Calculated properties

C2Sc4SeSn [P-6m2] / r²SCAN / D(E) averaged from about 0.4 eV below to about 0.4 eV above E_F 0.220 states/eV per atom
In5Pt(110) slab [I4/mcm], t_film = 7.0 Å / r²SCAN / work function Φ 4.09 eV
Ti2MnIn [P4/mmm] / r2SCAN+rVV10 / D(E) averaged from about 0.2 eV below to about 0.2 eV above E_F 0.405 states/eV per atom / mean carrier speed at the Fermi energy 2.606 10⁵ m/s
Ta4AuC3 [P63/mmc], B substituting for C (site 2 of 2), 5.56% B / GGA-PBEsol / D(E) averaged from about 0.4 eV below to about 0.4 eV above E_F 0.374 states/eV per atom
Sn2Sr [P-3m1], tin-site gallium, 1-in-18 replacement / r²SCAN / lattice parameter along the a axis 4.563 Å / c 5.430 Å / mean dopant-site bond length (CN = 3) 2.768 Å / ΔV/V (per-atom volumes) -1.442 %
zinc-blende CdS [F-43m], Si substituting for Cd, 1 in 16 / HSE / calculated largest eigenvalue gap in the neighborhood of the Fermi level 1.270 eV / calculated E_LUMO − E_HOMO 1.083 eV; vs experiment: undoped CdS (sphalerite, F-43m): band gap 2.42 eV (298 K)
Pd3SeTe3 [Cm] / GGA-PBEsol / atomic volume 21.8 A^3/atom
SrRhZnIn [R3m], Ir substituting for Rh, 1 in 8 / r²SCAN / lattice parameter along the a axis 4.403 Å / c 17.38 Å / mean dopant-site bond length (CN = 6) 2.661 Å / ΔV/V (per-atom volumes) -0.025 %
CoFe [P-3m1], cobalt-site gold (site 2 of 3), 1-in-18 replacement / r²SCAN / D(E) averaged from about 0.4 eV below to about 0.4 eV above E_F 0.452 states/eV per atom / spin polarisation near the Fermi level -47.26 % / net μ_spin per cell 83.3 μ_B / maximum atom-resolved spin moment 3.063 μ_B
Sc5In3N8 [Pmmm], neutral In vacancy (site 3 of 3), 32-atom cell / r²SCAN / mean radial shift ⟨Δr⟩ of the defect's first neighbours (negative if inward) 0.110 Å / maximum host-atom displacement 0.137 Å
Al4Ir2LaPd [R-3m] / PET-OMAD-S (machine-learned potential) / incompressibility 116 GPa
F6HoNaRb2 [Fm-3m], rubidium-site potassium, 1-in-6 replacement / HSE / net μ_spin per cell 12 μ_B / maximum atom-resolved spin moment 3.931 μ_B
AgRh2Zr2 [P4/mbm], zirconium-site titanium, 1-in-12 replacement / r²SCAN / lattice parameter along the a axis 7.516 Å / c 3.178 Å / mean dopant-site bond length (CN = 6) 2.645 Å / ΔV/V (per-atom volumes) -1.093 %
molybdenum diphosphide (MoP2) [Cmc21] / r2SCAN+SOC / D(E) averaged from about 0.4 eV below to about 0.4 eV above E_F 0.165 states/eV per atom
NbO8Ti3 [Immm] / r²SCAN / D(E) averaged from about 0.4 eV below to about 0.4 eV above E_F 0.493 states/eV per atom
ClH2LuO2 [Pnma], chlorine-site sulfur, 1-in-8 replacement / GGA-PBEsol / net μ_spin per cell 1 μ_B / maximum atom-resolved spin moment 0.554 μ_B
SrO2 [Immm], (100) surface, 6.3 Å film / optB88-vdW / E_vac − E_VBM 3.15 eV
Nb6Ru7Ta [P-1], niobium-site hafnium (8-fold site), 1-in-12 replacement / r²SCAN / lattice parameter along the a axis 4.402 Å / b 5.456 Å / c 9.554 Å / mean dopant-site bond length (CN = 8) 2.710 Å / ΔV/V (per-atom volumes) 0.363 %
Hf3ZrN2 [C2/m], O substituting for N (next to 4 Hf and 2 Zr), 1 in 12 / HSE / D(E) averaged from about 0.4 eV below to about 0.4 eV above E_F 0.483 states/eV per atom
magnesium sesquicarbide (Mg2C3) [P21/c], carbon-site fluorine (2-fold site), 1-in-18 replacement / HSE / substitution energy 4.34 eV
Mg6NSi2 [Fm-3m], magnesium-site tin, 1-in-48 replacement / optPBE-vdW / D(E) averaged from about 0.4 eV below to about 0.4 eV above E_F 0.317 states/eV per atom
Co4PdNi [P-6m2], (11-20) surface, 7.6 Å film / BEEF-vdW / D(E) averaged from about 0.2 eV below to about 0.2 eV above E_F 1.036 states/eV per atom / spin polarisation near the Fermi level -76.53 % / maximum atom-resolved spin moment 1.924 μ_B
La2Ni2O5 [P42/m] / TM (remark: doubtful) / m_h* (harmonic average over directions) 7.812 m_e
Pd3Au3Cu2 [Immm], (100) surface, 7.8 Å film / r²SCAN / mean NN distance 2.629 Å / z_max − z_min of the slab's atomic positions 5.956 Å / smallest interatomic separation 2.556 Å